Computed values

DFT-r2SCAN run on YFe4Sn6, film, in (001) orientation,, slab thickness of about 9 Å, indexed in the ordered cell, Sn atoms nearest the surface replaced with Si (remark: doubtful) finished: work function = 4.88 eV
DFT-r2SCAN run on FeCo4 [I4/m], (110) slab, 4.4 Å thin film finished: work function = 4.12 eV
DFT-PBEsol run on TaAu5 [Amm2], (010) slab, 8.4 Å thin film (remark: doubtful: the cells may differ in a second way, such as a distortion that only some of them made, so their differences needn't come from the stated change) finished: work function = 4.93 eV
DFT (LDA) run on nickel germanide, film, in (10-10) orientation,, slab thickness of about 10 Å finished: work function = 4.70 eV
DFT-r2SCAN run on Ta2W, film, in (110) orientation,, ≈9-Å-thick layer, film plane {611} in the underlying cubic frame, outermost W exchanged for Mo finished: work function = 3.60 eV
DFT-PBEsol run on WMoGeSi3 [Cmcm], (010) surface, 11.9 Å film finished: work function = 4.49 eV
DFT-PBEsol run on NbNiAs [Pnma], (001) surface, 14.4 Å film finished: work function = 4.05 eV
mBEEF run on NbNiSn [F-43m], (110) slab, 6.3 Å thin film finished: work function = 4.62 eV